Simulation summary

r2SCAN gives CaAsP2 (P-1) a total magnetic moment per atom of 0.00 μB per atom.

r2SCANh predicts that Sc15Bi16LuO48 (R3) has a total magnetic moment per atom of 0.00 μB per atom.

r2SCAN gives CoSr2N2 (I4/mmm) a total magnetic moment per atom of 0.00 μB per atom.

r2SCAN gives MgLa8SrSi6O26 (P3) a total magnetic moment per atom of 0.00 μB per atom.

r2SCAN predicts that Sc6S5 (R-3m) (remark: the magnetic order is undecided) has a total magnetic moment per atom of 0.00 μB per atom.

HSE06 gives NbSb2 (niobium diantimonide) (C2/m) a total magnetic moment per atom of 0.00 μB per atom.

r2SCAN+rVV10 predicts that Zr5Sn3O (P63/mcm) has a total magnetic moment per atom of 0.00 μB per atom.

r2SCAN gives Ba5Ga4Se10 (Cmme) a total magnetic moment per atom of 0.00 μB per atom.

r2SCAN+rVV10 gives LaRhO3 (Pnma) a total magnetic moment per atom of 0.00 μB per atom.

rev-vdW-DF2 predicts that SbAsTe3 (Cmc2_1) has a total magnetic moment per atom of 0.00 μB per atom.

HSE06+D3 gives Bi2Sb2Te3Se3 (R3m) a total magnetic moment per atom of 0.00 μB per atom.

r2SCAN+U gives thortveitite-type nickel pyroarsenate a total magnetic moment per atom of 0.00 μB per atom.

r2SCAN gives Al4Hf3C6 (R-3m) a total magnetic moment per atom of 0.00 μB per atom.

r2SCAN predicts that SnMnSb2O8 (Cmmm) has a total magnetic moment per atom of 0.00 μB per atom.

r2SCAN gives KGdMo2O8 (Pbcn) (remark: the magnetic order is undecided) a total magnetic moment per atom of 0.00 μB per atom.

r2SCAN predicts that Nb2Te (C2/m) has a total magnetic moment per atom of 0.00 μB per atom.